Calculated properties

We ran r²SCAN on KIr4GaAl2Ge (P4/nmm, tetragonal) and found that its heat of formation is -0.64 eV per atom.
When ordered Ga0.125Al0.875N (Cm, monoclinic) is calculated with HSE, the heat of formation is -1.39 eV per atom.
We ran r2SCAN+rVV10 on HfSe (I4_1md, tetragonal) and found that its heat of formation is -1.34 eV per atom.
We ran r²SCAN on TiV2O4 (Cmmm, orthorhombic) and found that its heat of formation is -2.72 eV per atom.
We ran r²SCAN on LiHg2 (P6/mmm, hexagonal) and found that its heat of formation is -0.24 eV per atom. Experiment gives LiHg2 (phase not stated) a formation enthalpy of -104.4 kJ/mol.
When LiLa2BiO6 (P2_1/c, monoclinic) is calculated with HSE, the heat of formation is -2.40 eV per atom.
We ran r²SCAN on NiCu4Zn (P-6, hexagonal) and found that its heat of formation is -0.05 eV per atom.
We ran r²SCAN on Sr2Si3O8 (P2_1/c, monoclinic) and found that its heat of formation is -3.17 eV per atom.
We ran r²SCAN on NiIrAs2Se2 (P2_1, monoclinic) and found that its heat of formation is -0.43 eV per atom.
When tetragonal lanthanum vanadate (I4_1/amd, tetragonal) is calculated with r²SCAN, the heat of formation is -3.30 eV per atom.
When SbN (P213) is calculated with r2SCAN+D4, the heat of formation is 0.31 eV per atom.
When Pd6Zn2B (R-3, rhombohedral) is calculated with r²SCAN, the heat of formation is -0.41 eV per atom.
We ran r²SCAN on Sc2AuN (Cmcm, orthorhombic) (spin polarization neglected) and found that its heat of formation is -1.40 eV per atom.
We ran r²SCAN on zinc blende gallium phosphide and found that its heat of formation is -0.53 eV per atom. Experimentally, it has a formation enthalpy of -24.8 kcal/mol (sphalerite, 298 K, from cell with red phosphorus, emf).
When SmPaO4 (Fd-3m, cubic) is calculated with r²SCAN, the heat of formation is -3.97 eV per atom.
We ran r²SCAN on Pd4Cd3Al (P4/mmm) and found that its heat of formation is -0.54 eV per atom.